{"compound": "Li6BSi2", "space_group": "#189", "system": "on the lattice of Ti6BSi2", "method": "revPBE", "DOS near EF (about ±0.2 eV) [states/eV per atom]": 0.467}
{"compound": "W6PtPd", "space_group": "#123", "method": "RPBE", "DOS near EF (about ±0.2 eV) [states/eV per atom]": 0.773}
{"compound": "LaPbGe", "space_group": "#187", "method": "DFT (PBE)", "DOS near EF (about ±0.2 eV) [states/eV per atom]": 0.618, "average Fermi velocity [10⁵ m/s]": 5.267}
{"compound": "TiWO5", "space_group": "#38", "method": "SCAN", "DOS near EF (about ±0.2 eV) [states/eV per atom]": 0.069}
{"compound": "Mn2IrCoGe2", "space_group": "#187", "method": "optB88-vdW", "DOS near EF (about ±0.2 eV) [states/eV per atom]": 0.706, "spin polarization around the Fermi energy [%]": -4.58, "largest on-site spin moment [μB]": 2.693}
{"compound": "Ag2Bi2PNCl2", "space_group": "#160", "system": "at 1.5 GPa", "method": "DFT-LDA", "DOS near EF (about ±0.2 eV) [states/eV per atom]": 0.400}
{"compound": "Ni3CuAl4", "space_group": "R-3m", "system": "-1% biaxial strain in the (0001) plane", "method": "r2SCAN meta-GGA", "DOS near EF (about ±0.2 eV) [states/eV per atom]": 0.322}
{"compound": "Hf2CSi", "space_group": "#59", "system": "at 6 GPa", "method": "DFT (PBEsol)", "DOS near EF (about ±0.2 eV) [states/eV per atom]": 0.242}
{"compound": "ordered Sn0.25Ge0.75", "space_group": "#156", "method": "rSCAN", "remark": "doubtful", "DOS near EF (about ±0.2 eV) [states/eV per atom]": 0.047}
{"compound": "SrYPt4C4", "space_group": "F222", "method": "DFT (PBE)", "DOS near EF (about ±0.2 eV) [states/eV per atom]": 0.449}
{"compound": "BaCu", "space_group": "#194", "method": "PBE+SOC", "DOS near EF (about ±0.2 eV) [states/eV per atom]": 0.661}
{"compound": "MnVAsSb", "space_group": "#156", "system": "at 2 GPa", "method": "r2SCAN meta-GGA", "DOS near EF (about ±0.2 eV) [states/eV per atom]": 0.545, "average Fermi velocity [10⁵ m/s]": 3.025, "spin polarization around the Fermi energy [%]": 21.33, "largest on-site spin moment [μB]": 3.205}
{"compound": "ordered PbGe0.5Si0.5", "space_group": "#12", "system": "on the lattice of Sn2GeSi", "method": "DFT (PBE)", "DOS near EF (about ±0.2 eV) [states/eV per atom]": 0.186}
{"compound": "Cd3PdN", "space_group": "#221", "method": "DFT (PBE)", "DOS near EF (about ±0.2 eV) [states/eV per atom]": 0.432}
{"compound": "AuAg3Sn4", "space_group": "#12", "system": "on the lattice of AuCu3Sn4", "method": "revPBE", "DOS near EF (about ±0.2 eV) [states/eV per atom]": 0.288}
{"compound": "Cu4In3Sn", "space_group": "#25", "system": "+2.4% uniaxial strain along [001], other dimensions held", "method": "r2SCAN meta-GGA", "DOS near EF (about ±0.2 eV) [states/eV per atom]": 0.300, "σ_uniaxial (tensile > 0) [GPa]": 3.449}